Computed values

## La₄O₄Se₃ [Amm2]
r2SCAN+rVV10 results
magnetic moment: 0.00 μ_B/atom

## CaCoZr(PO4)3 [R3c]
r2SCAN+U results
magnetic moment: 0.00 μ_B/atom

## BiMoO4 [Cmcm]
vdW-DF3-opt2 results
magnetic moment: 0.00 μ_B/atom

## TmMoO₄ [I4₁/amd]
DFT-r2SCAN results
remark: 4f moments left out
magnetic moment: 0.00 μ_B/atom

## Rb5GdMo4O16 [P2/m]
r2SCAN+U results
remark: the magnetic order is undecided
magnetic moment: 0.27 μ_B/atom

## Ba₆SnNb₄O₁₈ [R3̄m]
DFT-r2SCAN results
magnetic moment: 0.00 μ_B/atom

## A15 Nb₃Al
DFT (LDA) results
magnetic moment: 0.00 μ_B/atom

## Nd₄HgS₂ [R3̄m]
DFT-r2SCAN results
remark: 4f moments left out
magnetic moment: 0.00 μ_B/atom

## LiZnPS₄ [I4̄]
r2SCAN+rVV10 results
magnetic moment: 0.00 μ_B/atom

## Pd₂Te [Pnma]
r2SCAN+rVV10 results
magnetic moment: 0.00 μ_B/atom

## YFe₁₀Si₂ [Immm]
DFT-r2SCAN results
magnetic moment: 1.86 μ_B/atom
experimental value: YFe10Si2 (ThMn12 type, I4/mmm): saturation moment per atom = 1.082 μB (77 K)

## Mg₂CdZn₂Te₅ [I4̄m2]
DFT-r2SCAN results
magnetic moment: 0.00 μ_B/atom

## Ca₂Ni₁₂As₇ [P6̄]
DFT-r2SCAN results
magnetic moment: 0.00 μ_B/atom

## La4ZnTe3 [R-3m]
rev-vdW-DF2 results
magnetic moment: 0.00 μ_B/atom

## ScTi₂Al₅ [P4/mmm]
DFT-r2SCAN results
magnetic moment: 0.00 μ_B/atom

## Sc₄GeTe₃ [R3m]
r2SCAN+rVV10 results
magnetic moment: 0.00 μ_B/atom